crystal & symmetry & case & theory & remark & result \\
\hline
amorphous In-Ga-Zn oxide (In:Ga:Zn = 1:4:1) & - & O atom (neighbours Ga at 1.82 Å (which has 3 O), Zn at 1.88 Å (4 O), Zn at 1.94 Å (4 O); 2.67 Å from the defect) at an O vacancy (charge +1; the missing O was bonded to 3 Ga; nearest metals Ga at 1.8 Å, Ga at 2.0 Å, Ga at 2.2 Å, Zn at 2.9 Å and Ga at 2.9 Å) & HSE06 on r²SCAN geometries & a learned potential made the glass; it may ionize in a larger cell; this form is never the stable one in HSE06 & s contribution to the local spin moment in the PAW sphere 0.007 electrons; p-orbital spin population in the atom's PAW sphere 0.077 electrons \\
amorphous oxide of In and Zn in the atomic ratio 5:1 & - & 12 Zn atoms, defect-free, quenched sample 2 & r2SCAN & not checked against measurements; a learned potential made the glass & mean Zn 1s core-level binding-energy shift in the initial-state approximation for the 8 sites bonded to 4 O, with respect to the mean of all Zn sites -0.07 eV; mean Zn 1s core-level binding-energy shift in the initial-state approximation for the 4 sites bonded to 5 O, with respect to the mean of all Zn sites 0.15 eV \\
rutile titanium dioxide & - & copper at the titanium position, charge -1, spin 1, about D2h symmetry, nucleus: Ti with 6 O at 1.92 to 2.04 Å, 3.52 Å from the atom with the most spin, mean of 4 alike & r²SCAN on HSE06 geometries & not checked against measurements & ⁴⁷Ti quadrupolar coupling constant -15.0 MHz \\
gas-phase dissociative electron attachment e⁻ + SiCl2(NMe2)2 → SiCl(NMe2)2 + Cl⁻ & - & - & r²SCAN-D4//ωB97X-D3(BJ) & not checked against measurements & thermochemical threshold at 0 K 1.20 eV \\
Mo & Im-3m & free-standing 1.78 nm thick (110) film, 8 atomic layers, with 7.1 N atoms/nm² adsorbed in an ordered layer on the top face, 300 K, current along [001] & PBEsol on rescaled r²SCAN geometries & not checked against measurements & ballistic conductance divided by width (Gb/W) 21.3 G₀/nm; area-specific ballistic conductance G_bal/A 0.933 ×10¹⁵ S/m²; area-normalized ballistic conductance relative to bulk 0.711; ratio of electrical conductivity to that of the bulk for a common constant relaxation time 0.546; ballistic conductance normalized to the clean-film value in the same crystallographic direction 0.662 \\
O-site H (H_O) in a low-density amorphous InGaZnO4 model (5.24 g/cm³) & - & charge 0, with H bonded to Zn at 1.64 Å, Zn at 1.71 Å, and 2.79 Å from the nearest O & r2SCAN & a learned potential made the glass & Bader charge on H -0.40 e \\
YCoGa5 & P4/mmm, tetragonal & r2SCAN structure & PBEsol + Boltzmann transport with a constant mean free path & not checked against measurements & Δρ⊥/ρ0 (orbital, averaged over three axes, Bλ = 100 T·nm) 1.3 %; Δρ⊥/ρ0 (orbital, averaged over three axes, Bλ = 1000 T·nm) 37 %; longitudinal orbital MR (three-axis average, field × mean free path = 100 T nm) 0.42 %; longitudinal orbital MR (three-axis average, field × mean free path = 1000 T nm) 9.0 % \\
gas-phase dissociative ionization e⁻ + AlMe(OAc) → AlMe⁺ + OAc + 2 e⁻ & - & - & ωB97M-V//ωB97X-D3(BJ) & not checked against measurements & thermochemical threshold at 0 K 11.83 eV \\
saturated AlN(10-10) with one Al–NH2 bond per topmost Al and one N–H bond per topmost N & - & band of the symmetric N-H stretch of weakly hydrogen-bonded NH2 bonded to Al (3 modes per cell) at the reacting site after the step N-H* + HfCl4 → N-HfCl3* + HCl, 0.9 nm² cell & r²SCAN+rVV10 & the product may have lower forms & mean length of the bonds involved in the stretch 1.014 Å; hydrogen-bond length from H to Cl or N 2.52 Å \\
unimolecular decomposition of the isolated SnH2(NH2) cation to SnH2 + NH2⁺ & - & - & ωB97M-V//ωB97X-D3(BJ) & not checked against measurements & energy change on dissociation at 0 K 6.28 eV \\
gas-phase dissociative ionization e⁻ + AlMe3(AsH3) → AlMe2(AsH3) + CH3⁺ + 2 e⁻ & - & - & CCSD(T)//ωB97X-D3(BJ) & not checked against measurements & thermochemical threshold at 0 K 13.37 eV \\
reaction Ru(CH2CHCHCH2)(PhEt)* + O* → Ru(CH2CHCHCH2)* + cyclo[C(CH2CH3)(O)CHCHCHCHCH]* on Ru(0001) & - & PhEt: ethylbenzene & RPBE//rev-vdW-DF2 & this method puts whole depositions too far uphill & reaction energy for separately adsorbed reactants and products 0.11 eV \\
monoclinic (P21/c) Hf0.5Zr0.5O2 with Al on 12.5% of the cation sites and F on 6.25% of the anion sites & - & stress-free, one quasi-random Hf14Zr14Al4O60F4 cell & HSE06 & - & average clamped static dielectric constant 17.7; lowest principal static κ at fixed strain 15.0; middle principal static relative permittivity at fixed strain 18.2; ε_max^S (static, largest principal value) 19.7 \\
free pair of neutral sulfur and scandium atoms & - & lowest electronic state found, head-on collision, by centre-of-mass energy & scalar-relativistic PBE0 & not checked against measurements & classical turning point at 1 eV 1.616 Å; classical turning point at 3 eV 1.559 Å; classical turning point at 10 eV 1.423 Å; classical turning point at 30 eV 1.206 Å; classical turning point at 100 eV 0.938 Å; classical turning point at 300 eV 0.700 Å \\
the reaction SiH2N(CH3)2* → SiHN(CH3)2* + H* on Co/Si-terminated CoSi(100) & - & - & harmonic transition-state theory on r²SCAN+rVV10//rev-vdW-DF2 & the same calculation in rev-vdW-DF2 missed its lab check on barriers; the slab's lower magnetic state isn't used & 200 °C forward rate constant, log10(k/s⁻¹) 8.4; 300 °C forward rate constant, log10(k/s⁻¹) 9.3; 400 °C forward rate constant, log10(k/s⁻¹) 10.0; log₁₀(k_−1/s⁻¹), reverse step, per site with θ = 1 for each reacting adsorbate, T = 300 °C 12.0 \\
aqueous-phase attack of the HF2⁻ ion that cleaves the Si–N bond of SiF3-NHSiH3 (a cluster representing silicon nitride) & - & 3 further explicit waters, etchant at 1 mol/L, associative path & ωB97M-V/C-PCM//B3LYP-D4 & this method missed its lab check & reactant-complex free energy at 25 °C, referenced to the free reactants 28.3 kJ/mol; Gibbs free energy at 25 °C of adduct intermediate Int1 referenced to the infinitely separated reactants -21.4 kJ/mol; G(INT2, adduct) − G(separated reactants) at 25 °C -1.0 kJ/mol; relative Gibbs energy of the third transition state (Si-O bond formation, 25 °C, separated reactants = 0) 1.7 kJ/mol; G_rel of the 3rd intermediate (adduct, T = 25 °C, zero at isolated reactants) -47.9 kJ/mol; ΔG‡ of TS4 measured from the separated reactants at 25 °C (Si–N scission and H transfer) -27.4 kJ/mol \\